Computed values

- polar Pca2₁ Hf₀.₅Zr₀.₅O₂ with cation-site Sc and anion-site F fractions of 3.12% and 1.56% respectively, stress-free, one quasi-random Zr16Hf15ScO63F cell, uniform polarization reversal with the polar and spacer layers swapping roles: r2SCAN+rVV10 (remark: another path to the same state is lower) volume per cation site (at the transition state) 35.74 Å³, calculated band gap (at the transition state) 5.13 eV
- the gas-phase dissociation Mn(CF3)(CO)5⁺ → Mn(CO)5⁺ + CF3: ωB97M-V//ωB97X-D3(BJ) (remark: not checked against measurements; far from the other functionals; the double hybrid and the other functionals disagree) dissociation energy at 0 K 1.27 eV
- diffusion of the pair of substitutional Sb and a vacancy on Si sites along the (112)[1-10] symmetric tilt grain boundary in C11b WSi2: RPBE (remark: not checked against measurements) segregation energy from the same defect in bulk WSi2 (negative if bound) -2.95 eV
- clean Al(111), ordered monolayer of the phosphonic acid C12H11O3P (R-PO(OH)2 → RPO3H* + ½ H2, R = biphenyl-4-yl): optB88-vdW on rev-vdW-DF2 geometries (remark: this kind of calculation missed its lab check; at one density or more, a proton has passed between the heads, so the equation gives their average form) packing density with the lowest energy per molecule (out of 3.63, 4.15 and 4.84) 3.63 molecules/nm²
- wurtzite AlN in P63mc, Be on Al's site next to S on N's site, in its lowest form at each charge: DD-r2SCAN (remark: not checked against measurements) transition level above valence band (+1/0) 0.83 eV, pressure coefficient of the transition level's height above the valence band (+1/0) -19 meV/GPa, pressure coefficient of the transition level's depth below the conduction band (+1/0) 62 meV/GPa
- beta-silicon nitride, defect pair of substitutional Mg on the Si site and a Si-on-N antisite defect (MgSi–SiN), charge 0, spin 1/2, on the N site with 3 Si at a mean 1.73 Å, about Cs symmetry, nucleus: Si with 3 N at 1.74 to 1.77 Å and 1 Mg at 2.45 Å, 3.11 Å from the atom with the most spin: DD-PBE0 on HSE06 geometries (remark: the isotropic part lacks core polarization) isotropic ²⁹Si hyperfine coupling a -548 MHz, axial ²⁹Si hyperfine coupling b (A∥ = a + 2b) -34.8 MHz
- Ni at the coincidence interface of Rh(111) with N-terminated TiN(111), most stable site, one solute atom per 1.00 nm², matched at 16:13 surface cells, rotated by 13.9°, TiN strained by -0.4% and -0.4%: r2SCAN (remark: an idealized interface, with no sites tried inside the TiN) shortest Ni-N distance from the solute 2.11 Å, shortest Ni-Rh distance from the solute 2.51 Å, Bader charge of the Ni solute 0.45 e, Hirshfeld magnetic moment of the Ni solute 0.88 μB, Voronoi volume of the Ni solute 12.7 Å³
- amorphous 4:2:3 indium-gallium-zinc oxide, O atom (neighbours Ga at 1.92 Å (which has 4 O), In at 2.03 Å (4 O), In at 2.11 Å (5 O), Zn at 2.38 Å (5 O)), defect-free, quenched sample 6, 1 eV broadening, energy scale calibrated to ZnO's measured peak: r2SCAN with a full core hole (remark: such values missed their lab check; a learned potential made the glass) onset of the O K-edge absorption (where the cross-section reaches 0.25 Mb) 531.79 eV, centroid of the O K-edge absorption (over 528 to 548 eV) 538.43 eV, peak energy of the O K-edge absorption (1st of 2 peaks) 533.5 eV, peak energy of the O K-edge absorption (2nd of 2 peaks) 536.6 eV
- clean Ta(110), surface Ta atom (bonded to 10 Ta, and to B and Cl of the adsorbate; 0.1 Å above the adsorbate-free surface's top heavy atom; one of 2 alike) beside the adsorbed product of the step BCl3 → BCl2* + Cl*, coverage 0.81 per nm²: PBEsol ΔSCF on r2SCAN+rVV10 geometries (remark: its lab check passed, but had no case like this; the product may have lower forms) core-level Ta 4f7/2 binding energy (from the Fermi level, calibrated to one measured line) 22.10 eV, core-level Ta 4f7/2 binding-energy shift (relative to the substrate's own line) 0.53 eV
- H loss from Si₃H₈* to give SiH₃SiH₂SiH₂* and H* on the Si-terminated (110) facet of Mo₃Si already carrying 8.9 Cl adatoms per nm², 1.35 nm² cell: rev-vdW-DF2 (remark: this method missed its lab check on clean surfaces' barriers; the barrier may be too high, as the path starts above the reactants' lowest state; the saddle has no imaginary mode on a rigid slab; the layer rearranges into a higher form than its reference, and a lower one may exist; the barrier may be too low, as DFT didn't follow the whole path; it binds differently on the clean surface) energy of the transition state less that on the clean surface, both relative to the gas 3.15 eV
- amorphous Ga-Zn oxide (Ga:Zn = 1:5), O atom (bonded to 4 Zn; 3.18 Å from the defect) at an O vacancy (charge 0; the missing O was bonded to 1 Ga and 2 Zn; nearest metals Zn at 1.6 Å, Zn at 1.6 Å, Ga at 2.4 Å, Zn at 2.7 Å and Zn at 2.8 Å): HSE06 on r2SCAN geometries (remark: such values missed their lab check; a learned potential made the glass; the sign means little, as η is near 1) quadrupole coupling C_Q of ¹⁷O 2.51 MHz
- amorphous HfO2 with 6.7 OH per nm², Br atom (bonded to Si; accepting an H bond from O; one of 3 alike) of intact adsorbed SiBr4, coverage 0.84 per nm²: HSE06 ΔSCF on r2SCAN+rVV10 geometries (remark: its lab check passed, but had no case like this; one small patch, and a learned potential made the glass; at best metastable, as a reacted form is lower) core-level Br 3d5/2 binding energy (from the vacuum level of the adsorbate-free surface, calibrated to one measured line) 73.02 eV
- the reaction Si3H8* + F* → SiH3SiH2SiH2* + HF* on Si-terminated MnP-type RhSi(011) (axes b < a < c) precovered with 10.1 F per nm², 1.58 nm² cell: harmonic transition-state theory on RPBE//rev-vdW-DF2 (remark: the surface itself rearranges; the layer rearranges into a lower form than its reference; the layer has a lower arrangement that the search missed; may include a further rebuilding of the surface; only an estimate, as no saddle converged) log10 of the forward rate constant in s⁻¹ (200 °C, per site at unit coverages) -10.6, log10 of the forward rate constant in s⁻¹ (300 °C, per site at unit coverages) -6.2, log10 of the forward rate constant in s⁻¹ (400 °C, per site at unit coverages) -3.1
- dimolybdenum carbide (Mo₂C) in Pbcn, Ti diffusion via vacancies, on Mo's site, paired with a vacancy of Mo, axes a < c < b, rich limits set by the pure elements or spontaneous vacancies, ignoring other compounds: optB86b-vdW on r2SCAN geometries (remark: the same calculation in r2SCAN missed its lab check; diffusion in real samples may be far faster) activation energy of diffusion with equilibrium vacancies (Mo-rich) 5.42 eV, activation energy of diffusion with equilibrium vacancies (C-rich) 5.14 eV
- layered hexagonal GaN co-doped with 8.33 cat% Zn and 8.33 cat% Ge, held flat, stress-free, one quasi-random Ga40Zn4Ge4N48 cell: r2SCAN (remark: not checked against measurements) energy relative to the wurtzite phase 461.2 meV per formula unit
- an O vacancy near the interface of amorphous Al2O3 on β-Ga2O3(-201), 3.3 Å into the β-Ga2O3 from interface 1, at a site bonded to 3 Ga: r2SCAN (remark: one site in one model; shallow levels aren't counted) stable charge with the Fermi level at the VBM of β-Ga2O3 2 e, stable charge with the Fermi level at the CBM of β-Ga2O3 0.00 e
- hydroxylated (001) surface of anatase TiO₂ with 4.7 terminal OH groups per nm², Si atom (bonded to 3 H and N; one of 2 alike) of intact adsorbed trisilylamine, coverage 0.78 per nm²: r2SCAN+rVV10 (remark: the real surface's full reconstruction is left out) bond length Si-H 1.48 Å, bond length Si-N 1.77 Å, height above the adsorbate-free surface's top heavy atom 1.4 Å
- amorphous InGaZnO₄ with 6.9 OH/nm², band of the bend of OH bonded to two Zn (mixed with the bend of OH bonded to Ga; the higher in wavenumber of 2 such; one mode per cell) at the reacting site before the step O-H* + O-SiH2(NHtBu)* → (O)2SiH2* + tBuNH2 (earlier: SiH2(NHtBu)2 binds at O-H and loses NHtBu as tBuNH2), 1.2 nm² cell: rev-vdW-DF2 (remark: such values missed their lab check in r2SCAN+rVV10; one small patch, and a learned potential made the glass) harmonic wavenumber 901 cm-1
- amorphous In-Ga-Zn oxide (In:Ga:Zn = 1:4:1), Ga atom (bonded to 4 O; 3.88 Å from the defect) at an O vacancy holding one H (charge -1; as H on metal; the missing O was bonded to 1 In and 2 Ga; nearest metals In at 1.7 Å, Ga at 1.9 Å, Ga at 1.9 Å, Ga at 3.2 Å and Ga at 3.6 Å): LAK on r2SCAN geometries (remark: such values missed their lab check; a learned potential made the glass; metals trap two of the electrons, and in HSE06 such forms are almost never as stable as charge +1) quadrupole coupling C_Q of ⁷¹Ga -21.9 MHz
- c-indium(III) oxide, defect pair of substitutional Hf on the In site and an O interstitial (Hf_In–Oᵢ), charge -1, C1 symmetry, local vibrational mode: the highest of 5: r2SCAN share of the mode's kinetic energy (on an O 2.49 Å from the defect's O) 0.37, share of the mode's kinetic energy (on the defect's O) 0.34, share of the mode's kinetic energy (on an O 2.58 Å from the defect's O) 0.09, share of the mode's kinetic energy (on an O 2.55 Å from the defect's O) 0.06, share of the mode's kinetic energy (on an O 2.46 Å from the defect's O) 0.03, share of the mode's kinetic energy (on a nearby O) 0.02
- monoclinic P21/c HfO₂ with 12.5% cation-site Gd doping and 3.12% of O sites vacant for charge compensation, clamped to the polar phase's (001) plane at -2% biaxial strain, in its own lowest orientation, one quasi-random Hf28Gd4O62 cell: LDA (remark: not checked against measurements) energy relative to the polar Pca21 film -1.1 meV per formula unit
- single Re adatom on the W(100) surface: PBEsol (remark: the same calculation in r2SCAN+rVV10 missed its lab check on metal adatoms) adsorption energy from the free atom (negative if bound) -8.503 eV
- NH-terminated TiN(111) (1 ML of NH on the sites of the next N layer), N atom (in C8H24N4Ta; bonded to 2 C and Ta; accepting an H bond from N; one of 4 alike) of the adsorbed product of the step N-H* + Ta(NMe2)5 → N-Ta(NMe2)4* + HNMe2, coverage 1.08 per nm²: r2SCAN on r2SCAN+rVV10 geometries (remark: an idealized termination; the product may have lower forms; the hole is probably overscreened in this small cell) Bader charge of N (with the core hole, counting its charge) -1.18 e, adsorbate's gain of Bader electrons with the core hole (which overstates the charge transfer) 0.50
- transition state of the gas-phase silylation Ti(N(CH3)2)2Cl2 + Si2H6 → Ti(N(CH3)2)2(SiH3)Cl + SiH3Cl, singlet path: ωB97X-D3(BJ) magnitude of the imaginary frequency 150 cm-1, Ti-Si distance (additional bond between the two reactants) 2.89 Å, Ti-Si Mayer bond order (additional bond between the two reactants) 0.24, N-Si distance (additional bond between the two reactants) 2.65 Å, N-Si Mayer bond order (additional bond between the two reactants) 0.15, total Hirshfeld charge on the first reactant's atoms 0.11 e